PET-OMat-S (machine-learned potential) gives tetragonal GeScBiTe$_4$ (I$\bar{4}$m2) (remark: doubtful: the cell and its end members may not have kept one structure) an E$_{mix}$ (ref. GeSc$_2$Te$_4$ and GeBi$_2$Te$_4$, both I$\bar{4}$m2) of 18.17 meV atom⁻¹.